PET-MAD-S 1.6 (machine-learned potential) run on Hf2TiBi (Cmcm, #63) (remark: without LO-TO splitting) finished: highest optical phonon frequency at Γ = 183 cm^-1
GGA-PBEsol run on Ni3Cu (Pmmn, #59) finished: magnetization M = 0.36 μB per atom